DFT results

* Pb3P4 (P-43m): PBEsol theoretical E_g 0.0 eV
* In2Ga2AlAs5 (I-4m2), +1.6% biaxial strain in the (001) plane: r2SCANh+SOC theoretical lowest direct band-gap energy E_dir 1.078 eV, strain energy 4.062 meV atom⁻¹, average in-plane stress (tensile positive) 1.614 GPa
* rhombohedral CuScO2: r2SCAN (remark: without LO-TO splitting) highest optical phonon frequency at Γ 601 cm-1
* Y2ZnC (P63/mmc): HSE06 (remark: doubtful: it relaxed to a cell whose proportions differ from the given one's by over 8%) mean density of states in a window of roughly ±0.2 eV centred on E_F 0.729 states/eV per atom